## h-BN, carbon-on-nitrogen substitution complexed with a carbon-on-boron substitution, at the measured lattice, charge -1, spin 1/2, about C2v symmetry, nucleus: B with 2 N at 1.46 to 1.47 Å and 1 C at 1.48 Å, 2.51 Å from the atom with the most spin, mean of 2 alike
DD-PBE0 on HSE06 geometries results
¹¹B isotropic HFCC: 5.96 MHz
¹¹B anisotropic hyperfine constant b (A∥ = a + 2b): 4.47 MHz
e²qQ/h for ¹¹B: 3.46 MHz
Voronoi spin population of the atom: 0.071 electrons